tetragonal V3Nb2Al (No. 123) / DFT-PBEsol / elastic stiffness c33 279.2 GPa / elastic stiffness c44 31.09 GPa / Poisson's ratio (Hill) 0.366 / speed of sound (longitudinal, polycrystalline) 5.917 km s⁻¹ / vt (polycrystal) 2.720 km s⁻¹ / θD^el 370.6 K